Simulation summary

When cubic Ta$_{2}$CrRu in Fm$\bar{3}$m is calculated with MACE-MPA-0 (machine-learned potential) (remark: without LO-TO splitting), the ω$_{max}$(Γ) is 258 cm-1.

We ran DFT (PBEsol) on monoclinic RbCsAg$_{3}$AuSb$_{2}$ in Cm (remark: without LO-TO splitting) and found that its ω$_{max}$(Γ) is 248 cm-1.

When hexagonal Ru$_{3}$Sb in P6$_{3}$/mmc is calculated with SevenNet-0 (machine-learned potential) (remark: without LO-TO splitting), the ω$_{max}$(Γ) is 184 cm-1.

When cubic Rb$_{6}$OTe$_{2}$ in Fm$\bar{3}$m is calculated with r2SCAN+D3(BJ)-ATM (remark: without LO-TO splitting), the ω$_{max}$(Γ) is 299 cm-1.

We ran DFT (r2SCAN) on monoclinic La$_{3}$Y$_{3}$Bi$_{3}$Te$_{2}$Se in Cm (at 4 GPa) (remark: without LO-TO splitting) and found that its ω$_{max}$(Γ) is 174 cm-1.

We ran hybrid DFT (HSE06) on Pb6HgSTe6 in R3m (remark: without LO-TO splitting) and found that its ω$_{max}$(Γ) is 188 cm-1.

We ran DFT (r2SCAN) on orthorhombic Si$_{3}$Se$_{4}$ in Pbam (+1.6% uniaxial strain along [010]) (remark: without LO-TO splitting) and found that its ω$_{max}$(Γ) is 385 cm-1.

When cubic ZrFeRhGa in F$\bar{4}$3m (at 6 GPa) is calculated with PET-OMAD-S (machine-learned potential) (remark: without LO-TO splitting), the ω$_{max}$(Γ) is 237 cm-1.

We ran PET-OMAD-S (machine-learned potential) on monoclinic Ba$_{2}$SrCaS$_{4}$ in P2/m (+2.25% uniaxial strain along [100]) (remark: without LO-TO splitting) and found that its ω$_{max}$(Γ) is 243 cm-1.

When Ca2CdSeO6 in R3 (on the lattice of Ca2CdTeO6) is calculated with r2SCAN+D3(BJ)-ATM (remark: without LO-TO splitting), the ω$_{max}$(Γ) is 644 cm-1.

Experimentally, BeO (bromellite, P63mc) has a highest zone-centre phonon of 1097 cm⁻¹ (Raman). We ran DFT (PBEsol) on BeO in I4/m (remark: without LO-TO splitting) and found that its ω$_{max}$(Γ) is 1039 cm-1.

When tetragonal CaAl$_{2}$Se$_{4}$ in I$\bar{4}$ is calculated with PET-OMat-S (machine-learned potential) (remark: without LO-TO splitting), the ω$_{max}$(Γ) is 374 cm-1.

We ran AM05 on NaC2Se2 in C2/m (remark: without LO-TO splitting) and found that its ω$_{max}$(Γ) is 1419 cm-1.

When Mg2Hg3Zn3Se8 in P3m1 is calculated with DFT (r2SCAN) (remark: without LO-TO splitting), the ω$_{max}$(Γ) is 319 cm-1.

We ran DFT (PBEsol) on orthorhombic Zn$_{2}$InNO$_{2}$ in Cmc2$_{1}$ (remark: without LO-TO splitting) and found that its ω$_{max}$(Γ) is 589 cm-1.

We ran PET-OMAD-S (machine-learned potential) on triclinic Ga$_{3}$Sb$_{3}$Te$_{4}$Se$_{2}$ in P$\bar{1}$ (remark: without LO-TO splitting) and found that its ω$_{max}$(Γ) is 149 cm-1.